Formula & Space group & System & Theory & Remark & Result & measured \\
\hline
monoclinic ordered CdSi0.5Ge0.5PBi & C2 & - & r2SCAN & - & atomic volume 27.3 Å³ per atom & - \\
orthorhombic Ag2O3 (silver oxide) & Fdd2 & (100) biaxial strain, ε = -3% & HSE06 & without LO-TO splitting & highest-frequency Γ mode without LO–TO splitting 634 1/cm & - \\
trigonal LaAl2Ge2 (lanthanum aluminum germanide) & P-3m1 & - & r2SCAN & - & electronic density of states near the Fermi level (within about 0.2 eV) 0.354 states/eV per atom & - \\
AlHfPtPd & F-43m & - & SevenNet-l3i5 (machine-learned potential) & - & lowest optical phonon frequency at Γ (imaginary shown as negative) 20.37 1/cm & - \\
Sr2Ca2Bi2S & I4/mmm & -4.5% uniaxial strain along [001] & PBEsol & without LO-TO splitting & highest-frequency Γ mode without LO–TO splitting 382 1/cm & - \\
monoclinic NbCdCl4 (niobium cadmium chloride) & C2/m & - & vdW-DF3-opt1 & - & atomic volume 24.9 Å³ per atom & - \\
tetragonal RbMg4P2As & P4/mmm & - & PET-OMat-S+D3(BJ) (machine-learned potential) & without LO-TO splitting & highest-frequency Γ mode without LO–TO splitting 358 1/cm & - \\
tetragonal Co3CuAl2 intermetallic & P4mm & (001) biaxial strain, ε = -3% & MACE-MPA-0 (machine-learned potential) & - & atomic volume 11.6 Å³ per atom & - \\
tetragonal CdTe (cadmium telluride) & P42/mnm & - & r2SCAN & - & calculated density 5.368 g/cc; mean NN distance 2.816 Å; a-axis length 7.975 Å; lattice parameter c 4.669 Å; mean bond length between the Te site and its 4 nearest neighbours 2.846 Å & CdTe (F-43m): density 5.86 g/cm³ (300 K) \\
tetragonal ordered Rb3Au2Br0.5Cl0.5 & I4/mmm & with the lattice vectors of Cs6Au4BrCl & PBEsol & - & lowest optical phonon frequency at Γ (imaginary shown as negative) 14.64 1/cm & - \\
cubic Lu2CuAu intermetallic & Fm-3m & with the lattice vectors of Y2CuAu & PBEsol & without LO-TO splitting & highest-frequency Γ mode without LO–TO splitting 107 1/cm & - \\
thortveitite-type Sc2Ge2O7 & - & (100) biaxial strain, ε = +0.75% & MS1 & - & calculated band-gap energy 4.84 eV & - \\